Calculated properties

lithium manganese phosphide (Li5Mn3P4) (P-4m2)
functional: r2SCAN
remark: the magnetic order is undecided
net magnetization: 0.3 μB/atom